Simulation summary

Calculations on Mg3Hf2TiIr3Al3 (Imm2, #44) ((001) biaxial strain, ε = +1.5%) with GLLB-SC yield a calculated Eg of 1.47 eV.